In8N7Sb (P-4m2, No. 115) | r²SCAN | calculated band-gap energy: 0.0 eV
Al5N3PAs (Imm2, No. 44), +1% biaxial strain in (010), no Poisson relaxation | HSE06 | calculated band-gap energy: 0.4 eV
CoSCl (C2/m) | HSE06 | calculated band-gap energy: 2.4 eV
C5N4 (R3c, No. 161) | rev-vdW-DF2 | calculated band-gap energy: 5.6 eV